Calculated properties

r2SCAN run on Sn2PdRhBa [P4/nmm] finished: high-energy cut-off of the phonon spectrum = 24 meV
r2SCAN run on Pd2Mg3Sr2 [C2/m] finished: high-energy cut-off of the phonon spectrum = 32 meV
PBEsol+SOC run on half-Heusler SnInLi finished: high-energy cut-off of the phonon spectrum = 33 meV
r2SCAN run on niobium diboride [I4_1/amd] finished: high-energy cut-off of the phonon spectrum = 97 meV
r2SCAN run on Ca2RhAgN [P4/mmm] finished: high-energy cut-off of the phonon spectrum = 100 meV
PBEsol+SOC run on ZrHf2N [Cmmm] finished: high-energy cut-off of the phonon spectrum = 78 meV
r2SCAN run on BiY2Sb [R-3m] finished: high-energy cut-off of the phonon spectrum = 22 meV
r2SCAN run on Al3Ni2Lu [P6/mmm] finished: high-energy cut-off of the phonon spectrum = 52 meV
PBEsol on HSE06 bands+SOC run on Zn8TeSe7 [F-43m], holes finished: high-energy cut-off of the phonon spectrum = 30 meV
PBEsol+SOC run on In7Pt3 [Im-3m] finished: high-energy cut-off of the phonon spectrum = 25 meV
r2SCAN run on dinickel boride [I4/mcm] finished: high-energy cut-off of the phonon spectrum = 70 meV
PBEsol+SOC run on L12 Pt3Y finished: high-energy cut-off of the phonon spectrum = 26 meV
r2SCAN run on MgNi3Si6 [R-3m] finished: high-energy cut-off of the phonon spectrum = 53 meV
r2SCAN run on V2NbC [Cmcm] finished: high-energy cut-off of the phonon spectrum = 72 meV
PBEsol+SOC run on L12 Pt3Ti [Pm-3m] finished: high-energy cut-off of the phonon spectrum = 33 meV
PBEsol+SOC run on Ni2HfGa [Fm-3m] finished: high-energy cut-off of the phonon spectrum = 26 meV